r2SCAN+rVV10 predicts that vanadium substituting for iron (8-fold site) in xifengite (Fe5Si3) (1 of 20 replaced) (remark: doubtful: it includes the strain energy of another functional's geometry) has a substitutional energy of 0.15 eV. r2SCAN meta-GGA predicts that Au5AgSb in P4/mmm has an electronic density of states near the Fermi level (within about 0.4 eV) of 0.384 states/eV per atom. GGA-PBEsol predicts that the (001) face of alumina (Al2O3) in P21/c (thickness t = 7.5 Å) has an electron affinity (EA) of 4.24 eV. When Al2O3 (phase not stated) is measured, the electron affinity is 1.35 eV. r2SCAN meta-GGA predicts that RuTa3 in Fm-3m has a formation enthalpy of -0.23 eV atom⁻¹.